{"formula": "ordered Hf₀.₅Zr₀.₅Mo₂", "sg": "F4̄3m", "case": "same cell size and shape as HfZrCo₄", "xc": "r2SCAN", "remark": "without LO-TO splitting", "highest phonon wavenumber at q = 0 (without LO–TO splitting) [cm-1]": 550}
{"formula": "SrCu2SiS4", "sg": "I-42m", "case": "+3.6% biaxial strain in the (001) plane, other dimensions held", "xc": "HSE06", "remark": "without LO-TO splitting", "highest phonon wavenumber at q = 0 (without LO–TO splitting) [cm-1]": 499}
{"formula": "ordered CuGa₀.₅Al₀.₅O₂", "sg": "P3̄m1", "case": "external pressure of 12 GPa", "xc": "PBEsol", "remark": "without LO-TO splitting", "highest phonon wavenumber at q = 0 (without LO–TO splitting) [cm-1]": 834}
{"formula": "AuInTe4", "sg": "C2/m", "xc": "r2SCAN", "remark": "without LO-TO splitting", "highest phonon wavenumber at q = 0 (without LO–TO splitting) [cm-1]": 178}